crystal	symmetry	case	functional	remark	result
Cd14TiTe16	P-42m	interstitial Ag	r2SCAN+rVV10	-	Ag binding energy (one added atom) 0.93 eV; ΔV_rel(Ag_i) -1.1 Å³; change in total magnetization of the cell upon insertion of one Ag atom 1 Bohr magnetons
TaReO6	P21	silver interstitial	r²SCAN	may include the filling of a band	Ag binding energy (one added atom) -0.06 eV
Li3SbSe4	Pmn21	silver interstitial	r2SCAN+rVV10	may include the filling of a band	Ag binding energy (one added atom) -0.88 eV
germanium dioxide (GeO2)	I4/m	silver interstitial	r²SCAN	may include the filling of a band	Ag binding energy (one added atom) -1.10 eV
In4Se3S3	I41md	silver interstitial	r²SCAN	may include the filling of a band	Ag binding energy (one added atom) 0.05 eV
TlMg3In5Te12	I-4	silver interstitial	r2SCAN+rVV10	may include the filling of a band	Ag binding energy (one added atom) -0.24 eV
Mg16SnTe18	P3	silver interstitial	r2SCAN+rVV10	in a cell of 35 atoms, may include the filling of a band	Ag binding energy (one added atom) -0.05 eV
Mg10GeTe12	P3	silver interstitial	r²SCAN	in a cell of 23 atoms, may include the filling of a band	Ag binding energy (one added atom) 0.19 eV
Mg2SnSe4	Cmmm	silver interstitial	r2SCAN+rVV10	may include the filling of a band	Ag binding energy (one added atom) -0.18 eV
Mg4HfTe6	P-31m	silver interstitial	r2SCAN+rVV10	in a cell of 22 atoms, may include the filling of a band	Ag binding energy (one added atom) -0.92 eV
Hg3CdSe4	Pmn21	interstitial Ag	r2SCAN+rVV10	-	Ag binding energy (one added atom) -1.14 eV; ΔV_rel(Ag_i) 20.6 Å³; change in total magnetization of the cell upon insertion of one Ag atom 0.00 Bohr magnetons
HgIn2SnSe2S4	I41/amd	silver interstitial	r2SCAN+rVV10	may include the filling of a band	Ag binding energy (one added atom) 0.19 eV
PbGaF7	P3121	silver interstitial	r²SCAN	-	Ag binding energy (one added atom) 1.09 eV; ΔV_rel(Ag_i) 48.7 Å³; change in total magnetization of the cell upon insertion of one Ag atom 1 Bohr magnetons
Mg3In2SnTe8	P-4	silver interstitial	r2SCAN+rVV10	may include the filling of a band	Ag binding energy (one added atom) 0.21 eV
Li2CdSnTe4	Pmn21	interstitial Ag	r2SCAN+rVV10	with one Li atom pushed out of its site, may include the filling of a band	Ag binding energy (one added atom) -0.85 eV
MgHfTe3	R-3	silver interstitial	r2SCAN+rVV10	may include the filling of a band	Ag binding energy (one added atom) -0.72 eV
Cs4Tl2PbHg8CdS16	F222	silver interstitial	r²SCAN	-	Ag binding energy (one added atom) -0.18 eV; ΔV_rel(Ag_i) 28.6 Å³; change in total magnetization of the cell upon insertion of one Ag atom 1 Bohr magnetons
LuMo(PO4)3	R-3	interstitial Ag	r²SCAN	may include the filling of a band	Ag binding energy (one added atom) 0.01 eV
Mg30SnSe32	Pm-3m	silver interstitial	r2SCAN+rVV10	may include the filling of a band	Ag binding energy (one added atom) 0.32 eV
Rb4Tl2PbHg8CdS16	F222	silver interstitial	r2SCAN+rVV10	-	Ag binding energy (one added atom) -0.23 eV; ΔV_rel(Ag_i) 22.7 Å³
Zr2SeS3	R-3m	silver interstitial	r2SCAN+rVV10	may include the filling of a band	Ag binding energy (one added atom) -0.05 eV
HgAl2Te4	I-4	interstitial Ag	r2SCAN+rVV10	sensitive to the k-mesh, may include the filling of a band	Ag binding energy (one added atom) -1.11 eV
Li3Cd28VSe32	P-42m	silver interstitial	r2SCAN+rVV10	-	Ag binding energy (one added atom) 0.09 eV; ΔV_rel(Ag_i) 10.9 Å³; change in total magnetization of the cell upon insertion of one Ag atom 1 Bohr magnetons
AlMo(PO4)3	P21/c	silver interstitial	r²SCAN	-	Ag binding energy (one added atom) -0.47 eV; ΔV_rel(Ag_i) 9.8 Å³; change in total magnetization of the cell upon insertion of one Ag atom 1 Bohr magnetons